DFT results

CuIrTi6 (Pm-3) / r2SCAN meta-GGA / total magnetic moment per atom: 0.00 μB/atom
BrCaFeO2 (P4/nmm) / r2SCAN+rVV10 / total magnetic moment per atom: 0.00 μB/atom